First-principles data

Formula, Symmetry, Case, Theory, Remark, Result
MgZr2, R-3m, r2SCAN structure, r2SCAN + SOC, -, v_F (Fermi-surface average) 4.99 ×10⁵ m/s
SiH₂SiH₂(ads) → 2 SiH₂(ads) on TaSi₂(101̄2) with Si termination, -, -, r2SCAN+rVV10//rev-vdW-DF2, the same calculation in rev-vdW-DF2 missed its lab check; an adsorbate has partly split, "forward barrier E_a,fwd, referenced to the adsorbed reactant 0.20 eV"
the gas-phase reaction GeI → Ge + I, -, -, r2SCAN-D4//PBE0-D3(BJ), spin-orbit coupling is treated only roughly, ΔH_diss(298 K) of the bond 281.9 kJ/mol
IrF⁻ + H dissociation channel of electron attachment to an isolated IrHF molecule, -, -, PBE0-D3(BJ)//ωB97X-D3(BJ), not checked against measurements; a ground state's spin is unsure, thermodynamic threshold energy at 0 K 1.13 eV
the Σ3 (77-8)/(-1-14)[1-10] asymmetric tilt grain boundary in bcc Ta, -, -, PBEsol, not checked against measurements; the work of separation may be too high; may not be converged, interfacial work of separation 5.47 J/m²
amorphous 2:2:1 indium-gallium-zinc oxide, -, "O atom (bonded to 2 In and 1 Ga at 1.83 to 2.12 Å), defect-free, quenched sample 3", r2SCAN, such values missed their lab check; a learned potential made the glass, ¹⁷O quadrupolar coupling constant C_Q 3.98 MHz; η (EFG) 0.59
InGaZnO₄ in the amorphous state, -, "H atom (neighbours Zn at 1.68 Å (which has 3 O), In at 1.98 Å (6 O); nearest O at 2.41 and 2.74 Å) at an O vacancy holding one H (charge 0; as H on metal; the missing O was bonded to 2 In, 1 Ga and 1 Zn; nearest metals In at 1.9 Å, In at 2.1 Å, Zn at 2.2 Å, Ga at 3.3 Å and Ga at 3.4 Å)", HSE06 on r2SCAN geometries, a learned potential made the glass; it may ionize in a larger cell; this form is never the stable one in HSE06, atomic s spin population ρ_s in the PAW sphere 0.003 electrons
p(2×2) buckled-dimer reconstruction of clean Si(100), -, "band of the wag of CH2 bonded to C and N (mixed with the umbrella of CH3 bonded to C; 3 modes per cell) at the reacting site after the step Hf(NEtMe)4 → Hf(NEtMe)3* + NEtMe*, 1.2 nm² cell", r2SCAN+rVV10, "not checked against measurements; this method's intensities are noisy on Si and Ge, and weak ones by twofold or more; the product may have lower forms", infrared intensity per cell for polarization perpendicular to the surface 9.1 km/mol
"sliding parallel H-MoTe₂ bilayer (initial stacking AbA BcB, final stacking AbA CaC)", -, "under a vertical pressure of 8 GPa, sites lettered from the bottom, anions in capitals", LDA, not checked against measurements, lattice constant a (taken from the isolated layer and kept fixed) 3.465 angstrom; change in the electrostatic potential rise from the vacuum below to the vacuum above 275.9 mV; 2D ferroelectric polarization (half the magnitude of the out-of-plane dipole change per area on switching) 1.222 pC/m; energy barrier for interlayer sliding 104.22 meV per unit cell; barrier height per unit area along the sliding path 10.025 meV/Å²; maximum interlayer shear stress 2500 MPa
an isolated pair of neutral Mn atoms, -, "lowest electronic state found, relative to the separate atoms", scalar-relativistic Hartree-Fock, not checked against measurements, E_int at R = 0.5 Å 1081.1 eV; E_int at R = 0.6 Å 543.0 eV; E_int at R = 0.7 Å 292.8 eV; E_int at R = 0.8 Å 170.2 eV; E_int at R = 0.9 Å 103.9 eV; E_int at R = 1 Å 66.45 eV
amorphous In2O3, -, "In atom (bonded to 5 O; 3.59 Å from the defect) at an O vacancy (charge +2; the missing O was bonded to 4 In; nearest metals In at 2.2 Å, In at 2.3 Å, In at 2.3 Å, In at 2.7 Å and In at 3.6 Å)", LAK on r2SCAN geometries, "such values missed their lab check, which had only other elements; a learned potential made the glass; includes a lasting rearrangement of the glass", ¹¹⁵In C_Q -195 MHz
the reaction cyclo[C(CH3)CH2CH2CH2CH]* → cyclo[C(CH3)CH2CH2CHCH]* + H* on Si-terminated PtSi(011) (axes b < a < c), -, -, r2SCAN+rVV10//rev-vdW-DF2, the same calculation in rev-vdW-DF2 missed its lab check; the saddle is mainly another motion than the bond's breaking, "forward barrier E_a,fwd, referenced to the adsorbed reactant 1.30 eV; energy of the activated complex relative to the reactant in the gas phase -0.80 eV"